Computed values

Within HISS, neutral V_Zn in intermetallic TiNbZn4 (space group F-43m, no. 216) (cell size N_atoms = 24) is found to have a N(E) within ~0.4 eV of E_F of 0.618 states/eV per atom.
The (100) surface of HfPtNiZn (space group I-4m2) (9.9 Å film) was studied in DFT-HSE06 (remark: doubtful: it includes the strain energy of another functional's geometry), where its surface energy per unit area equals 1.93 J m⁻².
The (100) surface of CaLa4Te5 (space group I4/mmm) (9.0 Å film) was studied in HISS, where its vacuum work function equals 2.78 eV.
A (110) slab of intermetallic Ti4FePd3 (space group P4/mmm, no. 123) (10.0 Å thick film) was studied in DFT-r2SCAN, where its average nearest-neighbor distance ⟨d_NN⟩ equals 2.586 angstrom, its geometric slab thickness excluding atomic radii equals 8.592 angstrom and its closest atom–atom distance equals 2.347 angstrom.
Within BLYP, intermetallic SrAgBi (space group F-43m, no. 216) is found to have a theoretical energy gap of 0.00 eV.
Within vdW-DF, WSeTe (space group C2/m) is found to have a N(E) within ~0.2 eV of E_F of 0.251 states/eV per atom.
Within DFT-r2SCAN, a (11-20) slab of CsKCd2Sb2 (cesium potassium cadmium antimonide) (space group P-3m1, no. 164) (7.2 Å thick film) is found to have an average nearest-neighbor distance ⟨d_NN⟩ of 3.028 angstrom, a geometric slab thickness excluding atomic radii of 5.450 angstrom and a closest atom–atom distance of 2.674 angstrom.
Within DFT-HSE06, a (100) slab of β-BiFeO3 (space group Pnma, no. 62) (8.3 Å thick film) (remark: not the ground state) is found to have a net spin moment of 1.00 μ_B/atom.